DFT results

SevenNet-l3i5 (machine-learned potential) run on nickel tin antimonide (Ni4SnSb) (P4mm) finished: B_0 = 129 GPa
PET-OMat-S (machine-learned potential) run on InGa3AsP3 (Amm2) finished: B_0 = 65 GPa
SG4 run on Ca8Ir intermetallic (Fm-3m) finished: B_0 = 19 GPa
DFT-PBEsol run on CoGa2Al6 intermetallic (P-62m) finished: B_0 = 89 GPa
DFT-PBEsol run on Pt8Li intermetallic (I4/mmm) finished: B_0 = 254 GPa
DFT-r2SCAN run on Rh2Al3 intermetallic (P-3m1) finished: B_0 = 162 GPa
PET-OMAD-S (machine-learned potential) run on Ag6BiPS6 (R3) finished: B_0 = 39 GPa
DFT-PBEsol run on Rb3KCd2Pb2 intermetallic (Pm) finished: B_0 = 13 GPa
PET-OMat-S (machine-learned potential) run on Au2Pb3 intermetallic (P63/mmc) finished: B_0 = 54 GPa
MACE-MPA-0 (machine-learned potential) run on InB4P4Sb (Imm2) finished: B_0 = 112 GPa
DFT-r2SCAN run on NbNi4Co intermetallic (F-43m) finished: B_0 = 222 GPa
MACE-MPA-0 (machine-learned potential) run on Nb2BiO6 (C2/m) finished: B_0 = 93 GPa